formula & space group & theory & density of states effective mass for electrons [mₑ] & effective density of states for electrons at T = 300 K [cm⁻³] & energy separation between the two lowest conduction bands [eV] & m$_{h}$* [mₑ] & hole DOS mass m$_{dh}$ [mₑ] & N$_{v}$ at 300 K [cm⁻³] \\
\hline
C9H16O4 & C2/c & r2SCAN+rVV10 & 9.5 & 7.3e+20 & 0.00 & 4.4 & 8.2 & 5.9e+20 \\
LaCuSnS3 & Pnma & DFT-r2SCAN & 1.2 & 3.3e+19 & 0.00 & 1.3 & 2.1 & 7.8e+19 \\